First-principles data

crystal & space group & theory & result \\
\hline
Na2AmCl6 & P42/mnm, No. 136 & r2SCAN+rVV10 & magnitude of the Am spin magnetic moment with spin-orbit coupling 4.87 μB \\
VRhPt14 & P4/mmm, No. 123 & r²SCAN & magnitude of the V spin magnetic moment with spin-orbit coupling 1.39 μB; magnitude of the Rh spin magnetic moment with spin-orbit coupling 0.43 μB; net spin moment μ_S from a spin-orbit calculation 0.75 μB per formula unit \\
Bi2CuF12 & P-1 & r2SCAN+rVV10 & magnitude of the Cu spin magnetic moment with spin-orbit coupling 0.80 μB; net spin moment μ_S from a spin-orbit calculation 1.00 μB per formula unit \\
CrRhIr2 & Ama2, No. 40 & r²SCAN & magnitude of the Cr spin magnetic moment with spin-orbit coupling 2.24 μB \\
Rb2U2SnTe6 & C2/m & r2SCAN+rVV10 & magnitude of the U spin magnetic moment with spin-orbit coupling 2.10 μB \\
Tl3U3PuTe8 & R-3m, No. 166 & r2SCAN+rVV10 & magnitude of the U spin magnetic moment with spin-orbit coupling 2.43 μB; magnitude of the Pu spin magnetic moment with spin-orbit coupling 4.82 μB; net spin moment μ_S from a spin-orbit calculation 12.55 μB per formula unit \\
CsBiMnCl6 & P312, No. 149 & r2SCAN+U+rVV10 & magnitude of the Mn spin magnetic moment with spin-orbit coupling 4.50 μB; net spin moment μ_S from a spin-orbit calculation 5.00 μB per formula unit \\
Sr2RuIrO6 & R-3, No. 148 & r²SCAN & magnitude of the Ru spin magnetic moment with spin-orbit coupling 1.30 μB; magnitude of the Ir spin magnetic moment with spin-orbit coupling 0.30 μB; net spin moment μ_S from a spin-orbit calculation 2.90 μB per formula unit \\
CaCuTeO5 & C2/c, No. 15 & r2SCAN+U & magnitude of the Cu spin magnetic moment with spin-orbit coupling 0.71 μB \\
RbCoNp2S4 & Cmcm, No. 63 & r²SCAN & magnitude of the Co spin magnetic moment with spin-orbit coupling 1.81 μB; magnitude of the Np spin magnetic moment with spin-orbit coupling 3.46 μB; net spin moment μ_S from a spin-orbit calculation 5.75 μB per formula unit \\
Tl3Ce3TiS8 & R-3m & r2SCAN+rVV10 & magnitude of the Ce spin magnetic moment with spin-orbit coupling 0.93 μB; net spin moment μ_S from a spin-orbit calculation 1.07 μB per formula unit \\
MnTeSe4 & C2/m & r2SCAN+rVV10 & magnitude of the Mn spin magnetic moment with spin-orbit coupling 3.42 μB; net spin moment μ_S from a spin-orbit calculation 3.03 μB per formula unit \\
Co2Pt & Cmcm, No. 63 & r²SCAN & magnitude of the Co spin magnetic moment with spin-orbit coupling 2.06 μB; magnitude of the Pt spin magnetic moment with spin-orbit coupling 0.38 μB; net spin moment μ_S from a spin-orbit calculation 4.19 μB per formula unit \\
Y3Ir2In & P4/mmm, No. 123 & r²SCAN & magnitude of the Ir spin magnetic moment with spin-orbit coupling 0.22 μB \\
Tl2Mn2SnS6 & C2/m, No. 12 & r²SCAN & magnitude of the Mn spin magnetic moment with spin-orbit coupling 3.80 μB; net spin moment μ_S from a spin-orbit calculation 7.99 μB per formula unit \\
Cs3CmF6 & P21/c & r²SCAN & abs(m_s) on Cm (SOC) 6.19 μB; net spin moment μ_S from a spin-orbit calculation 6.84 μB per formula unit \\